DFT results

Calculations on SbSe (Imm2) with r²SCAN+SOC (remark: The undoped crystal's own electrons and holes change the coefficient by 10 μV/K or more up to 10²⁰ per cm³ at 300 K, up to 10²⁰ at 600 K and up to 10²⁰ at 900 K, and the second set's often at heavier doping and lower temperature too. Those values, of which some even have their sign reversed, hang on the overlap, and on giving electrons and holes the same relaxation time. r2SCAN can close a real gap. HSE06 gives these bands a gap of 0.02 eV) yield a undoped conductivity over relaxation time (c, 300 K) of 5.7 ×10¹⁸ per Ω m s, a undoped conductivity over relaxation time (c, 600 K) of 12 ×10¹⁸ per Ω m s and a undoped conductivity over relaxation time (c, 900 K) of 21 ×10¹⁸ per Ω m s. With HSE06+SOC, we obtain for SrCaZnSbAs (Cmc21) a undoped conductivity over relaxation time (a, 600 K) of 0.0016 ×10¹⁸ per Ω m s, a undoped conductivity over relaxation time (a, 900 K) of 0.045 ×10¹⁸ per Ω m s, a undoped conductivity over relaxation time (b, 600 K) of 0.00047 ×10¹⁸ per Ω m s, a undoped conductivity over relaxation time (b, 900 K) of 0.013 ×10¹⁸ per Ω m s, a undoped conductivity over relaxation time (c, 600 K) of 0.00061 ×10¹⁸ per Ω m s and a undoped conductivity over relaxation time (c, 900 K) of 0.017 ×10¹⁸ per Ω m s.